Calculated properties

We ran HSE on the hafnium vacancy (V_Hf) in monoclinic HfO2 (No. 14) (charge -3, spin 1/2, about C1 symmetry, nucleus: Hf with 7 O at 1.91 to 2.30 Å, 2.09 Å from the atom with the most spin) (remark: this charge is never the stable one; the isotropic part lacks core polarization) and found that its ¹⁷⁷Hf Fermi contact hyperfine interaction is -19.3 MHz and its axial part (A∥ − A_iso)/2 of the ¹⁷⁷Hf hyperfine tensor is 1.14 MHz.